compound; space group; system; theory; remark; result
clean rutile SnO2 (110) surface; -; ordered monolayer of the sulfonic acid C10H5F17O3S (R-SO3H → RSO3* + H*, R = 1H,1H,2H,2H-perfluorodecyl, H* on a surface anion), Γ = 3.11 molecules nm⁻², 2/cell; r2SCAN+rVV10 on rev-vdW-DF2 geometries; "not checked against measurements; sensitive to the slab's thickness"; reaction energy per molecule (from the uncoated surface and the gas, negative if favourable) -3.70 eV
bare rutile TiO2(110); -; ordered monolayer of the carboxylic acid C12H24O2 (R-COOH → RCOO* + H*, R = undecyl, H* on a surface anion), 2.61 molecules per nm², 1 per cell; BEEF-vdW on rev-vdW-DF2 geometries; "this kind of calculation missed its lab check; sensitive to the slab's thickness; such changes were mostly too negative"; change in work function on coating (the step in the vacuum level, with no band bending) -1.38 eV
crystalline GaP (F-43m) containing 6.25 Cd_Ga impurities per hundred Ga sites (1.5×10²¹ cm⁻³); -; neutral dopants arranged periodically, fixed undoped r2SCAN cell, without spin-orbit interaction; LAK on r2SCAN geometries; not checked against measurements; "shift on doping of the lowest level into which the valence band edge splits -0.768 eV; spectral weight of the lowest level into which the valence band edge splits 9 %; shift on doping of the second-lowest level into which the valence band edge splits 0.208 eV; spectral weight of the second-lowest level into which the valence band edge splits 89 %"
AlCo; No. 221; under (001)[100] shear, all other stress components relaxed; r²SCAN; run without spin, though a magnetic state lies lower at the highest stress; "volume change (at 21% shear strain) 3.5 %; volume change (at 24.5% shear strain) 4.8 %; volume change (at 28% shear strain) 6.2 %; volume change (at 31.5% shear strain) 7.7 %; volume change (at 35% shear strain) 9.3 %"
rhombohedral LaAlO3; R-3c; Mg on Al's site next to N on O's site, charge +2, atom: Mg with 5 O at 1.93 to 1.99 Å, part of the defect; r2SCAN ΔSCF; "such values missed their lab check, which had only other elements; the frozen core may make Mg's shifts 10 to 20% too large"; "core-level Mg 2p binding-energy shift (relative to Mg on Al's site at charge -1) 0.77 eV; initial-state part of the Mg 2p shift (relative to Mg on Al's site at charge -1) 0.76 eV; final-state (screening) part of the Mg 2p shift (relative to Mg on Al's site at charge -1) 0.01 eV"
gas-phase protolysis W((CH3)3CN)2(N(CH3)2)2 + N2H4 → W((CH3)3CN)2(N(CH3)2)(NH2NH) + HN(CH3)2; -; -; ωB97M-V//ωB97X-D3(BJ); -; "Eckart tunneling factor at the highest transition state (100 °C) 3.2; Eckart tunneling factor at the highest transition state (200 °C) 2.1; Eckart tunneling factor at the highest transition state (300 °C) 1.6; Eckart tunneling factor at the highest transition state (400 °C) 1.4"
2×2 adatom structure of clean Si(111); -; band of the wag of PH2 bonded to Si (one mode per cell) at the reacting site after the step PH3(g) → PH2* + H* (at an adatom and the nearest rest atom (bare Si and bare Si)), 1.5 nm² supercell; PBEsol; "not checked against measurements; the product may have lower forms"; infrared intensity (per cell, field normal to the surface) 0.0 km/mol
Mg-segregated Mo(110)/Ti(0001) coincidence interface; -; 1 solute per 1.05 nm², 15:14 surface unit cell match, twist angle 0.4°, Ti strain 1.4% and -0.6%; PBEsol; "not checked against measurements; an idealized interface, with no sites tried inside the Ti; the partner has distorted; a lower, rearranged form isn't counted"; segregation energy from a substitutional site in bulk Mo (negative if bound) (most stable site) 0.05 eV
o-HfO2; No. 29; substitutional F on the O site complexed with substitutional C on the O site (F_{O}–C_{O}), charge +1, at a 3-fold site of O, C1 symmetry, atom: the defect's C, with 1 O and 4 Hf as neighbours; r²SCAN; the structure may be metastable in r2SCAN; "on-site force constant (stiffest axis, with all other atoms held) 26.8 eV/Å²; on-site force constant (middle axis, with all other atoms held) 13.1 eV/Å²; on-site force constant (softest axis, with all other atoms held) 8.59 eV/Å²"
gaseous TiCl3(StBu); -; name: (tert-butanethiolato)trichlorotitanium; binary-encounter-Bethe (BEB) theory on G0W0 levels//ωB97X-D3(BJ); not checked against measurements; "total electron-impact ionization cross section at 10 eV 0.0531 Å²; total electron-impact ionization cross section at 12 eV 0.651 Å²; total electron-impact ionization cross section at 15 eV 4.12 Å²; total electron-impact ionization cross section at 20 eV 11.1 Å²; total electron-impact ionization cross section at 30 eV 20.4 Å²; total electron-impact ionization cross section at 50 eV 27.7 Å²"
AlAs; No. 216; As recoil, 46.9 eV PKA bonded to 4 Al, 144-atom supercell, 0 K, recoil along [-0.08 -1 -0.75], 33° from the direction to a bonded neighbor, impact parameter 0.6 Å relative to the As atom 4.0 Å ahead, single trajectory; RPBE on r2SCAN geometries; not checked against measurements; energy stored in the relaxed damage 11.35 eV
AlOs; No. 221; Co diffusing by the vacancy mechanism, Os-site substitutional–vacancy pair, vacancy also on the Os site; RPBE on r2SCAN geometries; not checked against measurements; solute-vacancy binding energy (positive if they attract) 0.06 eV
Mo(N(CH3)2)4* dissociation to Mo(CH3NCH2)(N(CH3)2)3* + H* on the Mo(321) slab with a pre-existing Si adlayer of 5.4 atoms per nm²; -; 1.67 nm² surface supercell; harmonic transition-state theory on rev-vdW-DF2; "this method missed its lab check on clean surfaces' barriers; may be too fast, as any rise to the separated fragments isn't counted"; "log10 of the forward rate constant in s⁻¹ (200 °C) 8.1; log10 of the forward rate constant in s⁻¹ (300 °C) 9.0; log10 of the forward rate constant in s⁻¹ (400 °C) 9.7; log10 of the reaction probability per collision from the gas (300 °C) 0.0"
wurtzite-phase AlN(0001) layer between two platinum (111) contacts held at the same potential; -; 8 cation planes thick, fcc Pt strained to fit the film, abrupt single-domain model, with 2/3 N added for each outermost cation at its top interface, polarized toward the top interface; r2SCAN+rVV10; "not checked against measurements; an electrode reconstructed; an electrode reconstructed in the reference capacitor"; shift of the top interface's electron barrier from the stoichiometric interface's -0.20 eV
Sn_i in amorphous TiO2; -; net charge +4, mean of the cells; r2SCAN+rVV10 on r2SCAN geometries; "not checked against measurements; a learned potential made the glass; a lower path may be missing"; barrier to migrate 10 Å from its lowest site 3.06 eV
fluorinated monoclinic ZrO2(-111) surface at a F coverage of 18.0 nm⁻²; -; "reaction Zr(hfac)* + F* + Hhfac(g) → Zr(hfac)2* + HF(g) at a top Zr atom (originally bonded to 6 F; already out on the surface, 6.4 Å from its lattice site), rebuilt surface, 1.33 nm² simulation cell"; rev-vdW-DF2//r2SCAN+rVV10; "not checked against measurements; crowded by its periodic images; the last uptake includes an O atom's return to its site; the surface has many rebuilt forms, and lower ones may exist; the surface is metastable, as it has a lower form"; reaction energy of the ligand's uptake -0.59 eV
Ba-doped antipolar orthorhombic Pbca Hf0.5Zr0.5O2 with 6.25% Ba on the cation sites and 3.12% charge-compensating O vacancies on the O sites; -; +2% biaxial strain relative to the polar phase's (001) plane, lowest-energy orientation for this phase, one Hf15Zr15Ba2O62 SQS cell; r²SCAN; not checked against measurements; energy relative to the polar Pca21 film -34.5 meV per formula unit
Ru at the grain boundary of a Σ3 (112)[1-10] symmetric tilt bicrystal of fcc Rh; -; dopant on Rh site, 1.41 dopant atoms/nm²; r²SCAN; the solute's site lies off the boundary plane; "shortest Ru-Rh distance 2.63 Å; Bader charge of the Ru solute 0.23 e; expansion normal to the boundary, relative to the clean one -0.01 Å"
Si0.5Ge0.5(100)-(2×1), with one H on each dimer atom; -; etch step (*Ge)2(*GeH)Si(OH) + H2O(g) → (*Ge)2Si(OH)2 + *GeH2 (H2O breaking the Si-Ge dimer bond), at the Si that starts bonded to O at 1.66, Ge at 2.39, Ge at 2.39 and Ge at 2.46 Å, whose 2.46 Å bond breaks, 1.22 nm² cell; RPBE//r2SCAN+rVV10; "not checked against measurements; one random arrangement of the alloy"; adsorption energy before reaction (negative if bound) -0.16 eV
hydroxylated α-Al2O3(0001), with 15.3 bridging OH per nm²; -; "band of the O-H stretch of weakly hydrogen-bonded OH bonded to two Al (the lower in wavenumber of 2 such; one mode per cell) at the reacting site before the step O-SiMe3* + Al2Me6 → O-Al2Me5* + SiMe4 (earlier: SiMe3(NMe2) binds at O-H and loses NMe2 as HNMe2), 1.4 nm² cell"; rev-vdW-DF2; such values missed their lab check in r2SCAN+rVV10; harmonic wavenumber 3719 cm-1
rearranged form of fluorinated wurtzite ZnO(10-10), with F; -; recoil ejection of O from the surface, kick 50° from the outward normal at a random open azimuth to the O atom, which has 3 O-Zn bonds to the surface and lies 1.73 Å below the highest atom, 1.34 nm² cell at 0 K; HSE06 on r2SCAN geometries; not checked against measurements; frozen-atom removal energy (to take neutral O far away with every atom frozen) 6.41 eV
AlSb; F-43m; interstitial H at the Al core of the 30° Shockley partial, Burgers vector 1/6⟨112⟩, line along ⟨110⟩, glide plane (111), core structure: glide set, with its core atoms paired along the line, one defect per 17.5 Å of line; HSE06 on r2SCAN geometries; not checked against measurements; "most stable charge state (at the core, Fermi level at mid-gap) 1 e; most stable charge state (in the bulk, Fermi level at mid-gap) -1 e; transition level above the bulk valence band (+1/-1, in the bulk) 0.69 eV"
amorphous InGaO_x (In/Ga = 3/1); -; "In atom (bonded to 6 O; 3.81 Å from the defect) at an O vacancy holding one H (charge -1; as H on metal; the missing O was bonded to 3 In and 1 Ga; nearest metals Ga at 1.7 Å, In at 1.9 Å, In at 2.4 Å, In at 2.5 Å and In at 3.6 Å)"; r²SCAN; "not checked against measurements; a learned potential made the glass; it may ionize in a larger cell; metals trap two of the electrons, and in HSE06 such forms are almost never as stable as charge +1; without the cell's charged background, about 0.2 eV higher per unit of positive charge; with the core hole its sign may differ"; "initial-state In 1s binding-energy shift (relative to its element's mean in the defect-free film) 0.24 eV; initial-state In 1s binding-energy shift (relative to the same atom without the defect) 0.00 eV"
cubic BAs; F-43m; Zr migration by the vacancy mechanism, path: the lowest for long-range travel, on B's site, paired with a vacancy of B, charge -2; PBEsol; "a rival form or path lies close; not checked against measurements"; "lowest principal value of the saddle's elastic dipole less the ground state's orientation average (positive if it expands the crystal) -19.1 eV; middle principal value of the saddle's elastic dipole less the ground state's orientation average (positive if it expands the crystal) 0.5 eV; highest principal value of the saddle's elastic dipole less the ground state's orientation average (positive if it expands the crystal) 16.0 eV"